Calculations on a neutral Mn vacancy (site 1 of 2) in Sr3Mn2FeO9 (space group P3m1) (45-atom cell) with r2SCAN yield a spin polarization near E_F of -44.63 %, a total spin moment m_s of the cell of 6.999 μ_B and a maximum local spin moment of 2.532 μ_B.
Calculations on a neutral missing Sb atom (next to 1 Al and 3 In) in triclinic ordered In₀.₇₅Al₀.₂₅As₀.₅Sb₀.₅ (space group P1) (32 atoms per supercell, pure elements as reference) with mBEEF (remark: doubtful: it includes the strain energy of another functional's geometry) yield a defect formation energy of 2.55 eV.
With HSE06, we obtain for Pt5NiGeSi2 (space group Cm) a N(E) within ~0.4 eV of E_F of 0.167 states/eV per atom.
With r2SCAN+D3(BJ), we obtain for trigonal CsHNaP (112̄0) (space group P3m1) (t_film = 20.3 Å) a theoretical minimum direct band gap of 1.332 eV.
Calculations on Se incorporated on the Te sublattice in tetragonal AsTeU (space group P4/nmm) (site fraction 1/8) with PBEsol yield an energy of substitution of -0.74 eV.
With r2SCAN, we obtain for the (100) surface of TiAgAl2 (space group I-4m2) (7.8 Å film) a N(E) within ~0.2 eV of E_F of 0.917 states/eV per atom.
Calculations on the (100) surface of La2SnO5 (space group Pbam) (9.8 Å film) with HISS yield a VBM depth below vacuum of 7.28 eV.
With HSE06, we obtain for Pt incorporated on the Ti sublattice in β-AuTi₃ (site fraction 1/24) an energy of substitution of -1.40 eV.
Calculations on a (110) film of Nb4W3Mo4 (about 9 Å thick (on the ordered crystal's own axes)) with HSEsol yield a vacuum work function of 4.34 eV.
With TM, we obtain for cubic LaO₆OsRa₂ (110) (space group Fm3̄m) (t_film = 12.2 Å) (remark: not the ground state) a magnetic moment of 0.28 μB per atom.
With r2SCAN+SOC, we obtain for a neutral Sr vacancy in SrPtZn (space group P4/nmm) (24-atom cell, from the pure elements) a defect formation energy of 2.88 eV.
With PBEsol, we obtain for Au10Zn2Bi (space group P-1) an a-axis length of 5.408 angstrom, a length of lattice vector b of 6.922 angstrom and a unit-cell parameter c of 7.262 angstrom.
As measured, MnCo2Si (Fm-3m) has an ordered moment of 3.57 μB (Heusler, for Mn). With PBEsol, we obtain for Heusler MnCo2Si (space group Fm-3m) a total spin moment m_s of the cell of 40 μ_B and a maximum local spin moment of 2.914 μ_B.
Calculations on La substituting for V in paramontroseite VO2 (space group Pnma) (1 in 8) with HSE06 (remark: doubtful: the cell isn't fully relaxed) yield a N(E) within ~0.4 eV of E_F of 0.001 states/eV per atom, a total spin moment m_s of the cell of 6 μ_B and a maximum local spin moment of 1.627 μ_B.
With optB88-vdW, we obtain for rhombohedral Ge₂HgS₂ (112̄0) (space group R3̄m) (t_film = 5.4 Å) (remark: doubtful: it includes the strain energy of another functional's geometry) a surface energy σ of 0.52 J/m2.
With r2SCAN, we obtain for Hf incorporated on the La sublattice in rhombohedral La₂MgMoO₆ (space group R3̄) (site fraction 1/6) (remark: doubtful) a N(E) within ~0.4 eV of E_F of 0.233 states/eV per atom, a spin polarization near E_F of 99.97 %, a total spin moment m_s of the cell of 7 μ_B and a maximum local spin moment of 1.850 μ_B.
With PET-OMat-S+D3(BJ) (machine-learned potential), we obtain for a neutral missing As atom (site 2 of 2) in rhombohedral As₂B₅P₂Sb (space group R3m) (30 atoms per supercell, pure elements as reference) a defect formation energy of 5.80 eV.
With r2SCAN, we obtain for hexagonal Ag₃Al₂Au₃ (101̄0) (space group P6̄2m) (t_film = 12.5 Å) a N(E) within ~0.2 eV of E_F of 0.275 states/eV per atom.
With PBEsol, we obtain for a neutral missing La atom in tetragonal InLa₂Pd₄Zn₃ (space group P4̄m2) (30 atoms per supercell, pure elements as reference) a defect formation energy of 3.75 eV.
With optPBE-vdW, we obtain for orthorhombic Ge₄PdPt₃Y₂ (space group C222) a N(E) within ~0.4 eV of E_F of 0.485 states/eV per atom.
Calculations on orthorhombic TaSe₂ (tantalum diselenide) (space group Cmce) with HSE06+D3(BJ) yield a N(E) within ~0.4 eV of E_F of 0.565 states/eV per atom.
Calculations on the (11-20) surface of TaVB4 (space group P6/mmm) (4.6 Å film) with r2SCAN yield a mean NN distance of 1.939 angstrom, a separation of the film's two opposite outermost atomic planes of 3.050 angstrom and a minimum distance between any two atoms of 1.738 angstrom.
Calculations on tetragonal ordered TlAl₀.₅Ga₀.₅Se₂ (space group I4̄2m) with MS0 yield an E_f of -0.67 eV/atom.
Calculations on Hf2ZrNi3PdAs4 (space group Cm) with B1WC (remark: doubtful: it includes the strain energy of another functional's geometry) yield a mixing enthalpy with respect to I4̄2m Hf₂ZrNi₄As₄ and I4̄2m Hf₂ZrPd₄As₄ of 6.532 meV per atom.
With LDA, we obtain for a neutral Mg vacancy in MgPtAl (space group Pnma) (24-atom cell, from the pure elements) (remark: doubtful: it includes the strain energy of another functional's geometry) a defect formation energy of 2.46 eV.
Calculations on monoclinic As₄Fe (001) (space group C2/m) (t_film = 4.6 Å) with SevenNet-l3i5 (machine-learned potential) yield a surface energy σ of 0.75 J/m2.
With MS-PBEl, we obtain for orthorhombic GaRu₂V₂ (010) (space group Cmcm) (t_film = 10.6 Å) a N(E) within ~0.2 eV of E_F of 0.937 states/eV per atom.
With TM, we obtain for L10 CoNi (110) (space group P4/mmm) (t_film = 10.3 Å) a theoretical E_gap of 0.00 eV.
Calculations on a neutral Ca vacancy in UCaO4 (space group R-3m) (24-atom cell) with TASK yield a total spin moment m_s of the cell of 1.998 μ_B and a maximum local spin moment of 0.273 μ_B.
With HSE06, we obtain for Ga incorporated on the Al sublattice (site 1 of 3) in orthorhombic Al₄Au₃Ca₂Mg (space group C222) (site fraction 1/12) a N(E) within ~0.4 eV of E_F of 0.418 states/eV per atom.
Calculations on a free-standing 2D crystal of monoclinic ScSe₄Te (space group C2/m) (3-layer) with HSE12s+SOC (remark: doubtful: the cells may differ in a second way, such as a distortion that only some of them made, so their differences needn't come from the stated change) yield a N(E) within ~0.2 eV of E_F of 0.233 states/eV per atom.
Calculations on Ta incorporated on the Hf sublattice (site 1 of 3) in trigonal ordered Hf₀.₆Ti₀.₄Se₁.₈Te₀.₂ (space group P3m1) (site fraction 1/9) with LDA yield a N(E) within ~0.4 eV of E_F of 0.331 states/eV per atom.